DFT results

According to HSE06 on r²SCAN geometries, an In atom (bonded to 5 O; 2.92 Å from the defect) at interstitial H (charge -1; as H on metal; nearest metals Ga at 1.6 Å, In at 2.3 Å, In at 2.9 Å, In at 3.5 Å and In at 3.6 Å) in amorphous In-Ga mixed oxide with a molar In-to-Ga ratio of 2:1 (remark: such values missed their lab check, which had only other elements; a learned potential made the glass; usually not the lowest form at this charge; includes a lasting rearrangement of the glass) has a quadrupole coupling C_Q of ¹¹⁵In of -224 MHz.
According to HSE06 on r²SCAN geometries, an O atom (bonded to 1 In, 1 Ga and 1 Zn; 3.22 Å from the defect) at an O vacancy with one H 2.6 Å away (charge -1; as H on metal; the missing O was bonded to 2 In and 2 Zn; the metals nearest to the vacant site are In at 1.6 Å, In at 2.0 Å, Zn at 2.2 Å, Zn at 2.3 Å and Ga at 3.4 Å) in low-density amorphous structure of InGaZnO4 at 5.24 grams per cubic centimetre (remark: such values missed their lab check; a learned potential made the glass; metals trap two of the electrons, and in HSE06 such forms are almost never as stable as charge +1) has a quadrupole coupling C_Q of ¹⁷O of 5.09 MHz.
According to DFT-r2SCAN, an O atom (bonded to 1 Ga and 3 Zn; 2.71 Å from the defect) at an O vacancy with one H 3.4 Å away (charge -1; as H on metal; the missing O was bonded to 1 Ga and 3 Zn; the metals nearest to the vacant site are Zn at 1.5 Å, Ga at 1.6 Å, Zn at 2.8 Å, Zn at 3.3 Å and Zn at 3.4 Å) in a-InGaZnO (In:Ga:Zn = 1:1:2) (remark: such values missed their lab check; a learned potential made the glass; metals trap two of the electrons, and in HSE06 such forms are almost never as stable as charge +1) has a quadrupole coupling C_Q of ¹⁷O of 2.36 MHz and a field-gradient asymmetry η of 0.78.
At the DFT-r2SCAN level, (100) cleavage through a layer of substitutional Re on Mo sites in cubic Mo (molybdenum) (space group Im-3m) (Re at the cleaved surface after relaxation, Re areal density 2.52 nm⁻², i.e. 1 per 4 in-plane primitive cells, uncharged cell, interlayer spacing 1.58 Å at the cut) (remark: r2SCAN probably overstates the clean faces' magnetism) shows a work function (of the face with Re) of 4.15 eV.
At the LAK on r²SCAN geometries level, an O atom (bonded to 3 In; 3.07 Å from the defect) at interstitial H (charge -1; as H on metal; nearest metals In at 2.0 Å, In at 2.0 Å, Ga at 2.6 Å, Zn at 3.2 Å and In at 3.3 Å) in amorphous In-Ga-Zn oxide (In:Ga:Zn = 2:3:1) (remark: such values missed their lab check; a learned potential made the glass; usually not the lowest form at this charge) shows a quadrupole coupling C_Q of ¹⁷O of 5.41 MHz.
According to PBEsol ΔSCF on r²SCAN+rVV10 geometries, a surface N atom (bonded to 2 Ta, and to C of the adsorbate; 0.7 Å above the adsorbate-free surface's top heavy atom) beside intact adsorbed CO2 on clean cubic TaN(100) in a distorted geometry (θ = 0.65 nm⁻²) (remark: its lab check passed, but had no case like this; the thin slab distorts; the surface is metastable, as it has a lower form; the slab is probably too thin, so it may be 0.4 eV off; a bond of the surface opens) has a core-level N 1s binding energy (from the Fermi level, calibrated to one measured line) of 397.31 eV and a core-level N 1s binding-energy shift (relative to the substrate's own line) of -1.33 eV.
At the r²SCAN+rVV10 level, a single Ni adatom on graphene with its in-plane lattice constant expanded by 1.5% in both directions (remark: this method missed its lab check on metal adatoms) shows an adsorption energy from the free atom (negative if bound) of -1.362 eV.
At the DFT-PBEsol level, the band of the antisymmetric Ti-Cl stretch of Cl bonded to Ru and Ti (one mode per cell) at the reacting site before the step TiCl3* → TiCl2* + Cl* (earlier: TiCl4 dissociates at its bond to Cl) on Ru(0001) (clean) (1.0 nm² per periodic cell) shows a mean length of the stretching bonds of 2.306 Å.